gaseous Me2S, name: dimethyl sulfide by B2GP-PLYP-D3(BJ)//ωB97X-D3(BJ) → VIE 8.62 eV, adiabatic IP 8.52 eV
gaseous LiCl, name: lithium chloride by CCSD(T)//ωB97X-D3(BJ) (remark: not checked against measurements) → VIE 9.95 eV, adiabatic IP 9.64 eV, VEA 0.54 eV, vertical photodetachment energy of the anion 0.61 eV
gaseous GaMe2(CH2SiMe3), name: dimethyl(trimethylsilylmethyl)gallium by B2GP-PLYP-D3(BJ)//ωB97X-D3(BJ) → VIE 8.96 eV
gaseous OsO2F, name: fluorodioxoosmium by PBE0-D3(BJ)//ωB97X-D3(BJ) (remark: not checked against measurements) → VIE 10.54 eV, adiabatic IP 10.28 eV, VEA 2.26 eV, electron affinity E(optimized neutral) − E(optimized anion) 2.48 eV, vertical photodetachment energy of the anion 2.82 eV
gaseous ZnH2, name: zinc dihydride by CCSD(T)//ωB97X-D3(BJ) (remark: not checked against measurements) → VIE 10.80 eV, adiabatic IP 10.62 eV
gaseous InMe2(NMe2), name: (dimethylamido)dimethylindium by PBE0-D3(BJ)//ωB97X-D3(BJ) (remark: not checked against measurements) → VIE 7.32 eV, adiabatic IP 6.80 eV, electron affinity E(optimized neutral) − E(optimized anion) 0.32 eV, vertical photodetachment energy of the anion 1.04 eV
gaseous SnClI, name: chloroiodotin by CCSD(T)//ωB97X-D3(BJ) (remark: not checked against measurements) → VIE 9.39 eV, adiabatic IP 9.23 eV, electron affinity E(optimized neutral) − E(optimized anion) 1.76 eV
gaseous 2-C4F6, name: hexafluoro-2-butyne by B2GP-PLYP-D3(BJ)//ωB97X-D3(BJ) → VIE 12.70 eV, adiabatic IP 12.22 eV, electron affinity E(optimized neutral) − E(optimized anion) 0.87 eV
gaseous Mo(NMe2)3, name: tris(dimethylamido)molybdenum by r2SCAN-D4//ωB97X-D3(BJ) (remark: not checked against measurements; an electronic state is unsure) → VIE 6.55 eV
gaseous CaF2, name: calcium difluoride by CCSD(T)//ωB97X-D3(BJ) (remark: not checked against measurements) → VIE 12.30 eV, adiabatic IP 11.24 eV, VEA 0.55 eV, electron affinity E(optimized neutral) − E(optimized anion) 0.72 eV, vertical photodetachment energy of the anion 0.93 eV
gaseous GaMe2Et, name: ethyldimethylgallium by r2SCAN-D4//ωB97X-D3(BJ) (remark: this method's mean absolute error is over its lab check's limit) → VIE 8.73 eV
gaseous CHF=CH, name: 2-fluorovinyl radical by PBE0-D3(BJ)//ωB97X-D3(BJ) (remark: not checked against measurements) → VIE 10.58 eV, ionization energy (adiabatic, cation rearranged) 8.68 eV, VEA 0.83 eV, vertical photodetachment energy of the anion 2.04 eV
gaseous RhCl(PF3)2, name: chlorobis(trifluorophosphine)rhodium by r2SCAN-D4//ωB97X-D3(BJ) (remark: not checked against measurements) → VIE 9.15 eV, adiabatic IP 8.89 eV, VEA 1.78 eV, electron affinity E(optimized neutral) − E(optimized anion) 2.61 eV, vertical photodetachment energy of the anion 3.19 eV
gaseous PtI2, name: platinum diiodide by ωB97M-V//ωB97X-D3(BJ) (remark: not checked against measurements; includes a large, rough spin-orbit shift) → VIE 9.11 eV
gaseous Mo(O2CH), name: (formato)molybdenum by PBE0-D3(BJ)//ωB97X-D3(BJ) (remark: not checked against measurements) → VIE 7.59 eV, adiabatic IP 6.78 eV, VEA 0.75 eV
gaseous SiH3(NH2), name: aminosilane by PBE0-D3(BJ)//ωB97X-D3(BJ) (remark: not checked against measurements) → VIE 9.79 eV, adiabatic IP 9.34 eV
gaseous Si(CF3)3, name: tris(trifluoromethyl)silicon by r2SCAN-D4//ωB97X-D3(BJ) (remark: not checked against measurements) → VIE 10.20 eV, ionization energy (adiabatic, cation rearranged) 6.54 eV, VEA 2.52 eV, vertical photodetachment energy of the anion 3.99 eV
gaseous ZnH(CF3), name: hydrido(trifluoromethyl)zinc by CCSD(T)//ωB97X-D3(BJ) (remark: not checked against measurements) → VIE 11.17 eV, adiabatic IP 10.30 eV, electron affinity E(optimized neutral) − E(optimized anion) 0.27 eV, vertical photodetachment energy of the anion 1.28 eV
gaseous ZnMe2(OMe2), name: (dimethyl ether)dimethylzinc by B2GP-PLYP-D3(BJ)//ωB97X-D3(BJ) (remark: not checked against measurements) → VIE 8.71 eV, adiabatic IP 7.84 eV
gaseous Ga(CF3), name: (trifluoromethyl)gallium by r2SCAN-D4//ωB97X-D3(BJ) (remark: this method's mean absolute error is over its lab check's limit) → VIE 8.94 eV
gaseous Ru(OH)4, name: tetrahydroxoruthenium by r2SCAN-D4//ωB97X-D3(BJ) (remark: not checked against measurements) → VIE 8.59 eV, adiabatic IP 8.21 eV, VEA 0.47 eV, electron affinity E(optimized neutral) − E(optimized anion) 2.47 eV, vertical photodetachment energy of the anion 2.64 eV
gaseous PH2Me, name: methylphosphine by B2GP-PLYP-D3(BJ)//ωB97X-D3(BJ) → VIE 9.57 eV
gaseous Ga(AsH3), name: (arsine)gallium by ωB97M-V//ωB97X-D3(BJ) (remark: not checked against measurements) → VIE 5.43 eV, adiabatic IP 5.33 eV, VEA 0.18 eV, electron affinity E(optimized neutral) − E(optimized anion) 0.31 eV, vertical photodetachment energy of the anion 0.35 eV
gaseous SO2, name: sulfur dioxide by r2SCAN-D4//ωB97X-D3(BJ) (remark: this method's mean absolute error is over its lab check's limit) → VIE 12.22 eV, electron affinity E(optimized neutral) − E(optimized anion) 1.29 eV
gaseous Co(CO)(NO)(OH2), name: aqua(carbonyl)(nitrosyl)cobalt by r2SCAN-D4//ωB97X-D3(BJ) (remark: not checked against measurements) → VIE 7.11 eV, adiabatic IP 7.04 eV, VEA 0.51 eV, AEA to a weakly bound anionic complex of fragments 1.01 eV
gaseous SiCl(NH2), name: amidochlorosilicon by CCSD(T)//ωB97X-D3(BJ) (remark: not checked against measurements) → VIE 9.55 eV, adiabatic IP 9.01 eV, electron affinity E(optimized neutral) − E(optimized anion) 0.16 eV, vertical photodetachment energy of the anion 1.09 eV
gaseous PdOF, name: fluorooxopalladium by CCSD(T)//ωB97X-D3(BJ) (remark: not checked against measurements) → VIE 11.20 eV, adiabatic IP 11.11 eV, VEA 3.06 eV, electron affinity E(optimized neutral) − E(optimized anion) 3.13 eV, vertical photodetachment energy of the anion 3.22 eV
gaseous GeI, name: iodogermylidyne radical by r2SCAN-D4//ωB97X-D3(BJ) (remark: not checked against measurements) → VIE 7.34 eV, adiabatic IP 7.30 eV, electron affinity E(optimized neutral) − E(optimized anion) 1.59 eV
gaseous AlMe3(NH3), name: amminetrimethylaluminium by r2SCAN-D4//ωB97X-D3(BJ) (remark: not checked against measurements) → VIE 8.49 eV, adiabatic IP 7.75 eV
gaseous InMe(NEt2), name: (diethylamido)(methyl)indium by r2SCAN-D4//ωB97X-D3(BJ) (remark: not checked against measurements) → VIE 7.02 eV, adiabatic IP 5.72 eV, VEA 0.98 eV, electron affinity E(optimized neutral) − E(optimized anion) 1.53 eV, vertical photodetachment energy of the anion 1.77 eV
gaseous GaHEt, name: ethylhydridogallium by PBE0-D3(BJ)//ωB97X-D3(BJ) (remark: not checked against measurements) → VIE 7.30 eV, adiabatic IP 6.33 eV, VEA 0.57 eV, electron affinity E(optimized neutral) − E(optimized anion) 0.99 eV, vertical photodetachment energy of the anion 1.28 eV
gaseous c-C5F8, name: octafluorocyclopentene by B2GP-PLYP-D3(BJ)//ωB97X-D3(BJ) → VIE 11.61 eV, adiabatic IP 11.08 eV, electron affinity E(optimized neutral) − E(optimized anion) 0.81 eV